Computed values

CrPb [P213]
functional: DFT (PBEsol)
remark: not the ground state
formation energy: 0.75 eV per atom

manganese disulfide (MnS₂) [P6₃mc]
functional: rev-vdW-DF2
a-axis lattice constant: 3.298 Å
c-axis length: 11.07 Å
density ρ: 3.791 g/cm3
avg. NN distance rNN: 2.321 Å
shortest Mn–neighbor distance in the first coordination shell: 2.319 Å
maximum first-shell Mn–neighbour separation r_max: 2.325 Å
experiment: MnS2 (hauerite (pyrite type), Pa-3): density = 3.463 g/cm³ (natural mineral, specific gravity)

Ga₂AlN₂P [P3m1], at 10 gigapascals
functional: HSE06 hybrid DFT
mean density of states in a window of roughly ±0.2 eV centred on EF: 0.047 states/eV per atom

V₃Ir₂ [P4/mmm]
functional: DFT-LDA
remark: doubtful: it includes the strain energy of another functional's geometry
formation energy: -0.39 eV per atom

Mg₄Bi₂O [I4/mmm]
functional: MACE-MPA-0 (machine-learned potential)
lowest zone-center optical phonon frequency (negative if imaginary): 54.68 cm-1

Ba₅SrTi₄O₁₄ [Amm2], at 3 gigapascals
functional: rigid-ion Morse (force field)
volume per atom: 13.8 Å³ per atom

Pd₄Ag₅ [Immm], biaxially strained by -1.5% in the (100) plane
functional: HSE06 hybrid DFT
calculated band-gap energy: 0.00 eV

LaCoGe₆ [P4/mmm]
functional: BEEF-vdW
remark: doubtful
mean density of states in a window of roughly ±0.2 eV centred on EF: 0.667 states/eV per atom

Co₂NiSn [P4/mmm]
functional: DFT-LDA
remark: doubtful: it relaxed to a cell whose proportions differ from the given one's by over 8%
volume per atom: 12.0 Å³ per atom

NdRh6Ge4 [P-6m2], at 16 GPa
functional: LAK
remark: doubtful
real part of the complex refractive index at 589 nm: 3.482
imaginary part of the refractive index at 589 nm: 3.033

C₃₀H₁₀F₆N₂O₄S₂ [P2₁/c], at 4 gigapascals
functional: HSE06+D3(BJ)
remark: doubtful: the cell isn't fully relaxed
calculated band-gap energy: 1.31 eV

LiAcFeH6 [P3m1]
functional: HSE06 hybrid DFT
formation energy: -0.41 eV per atom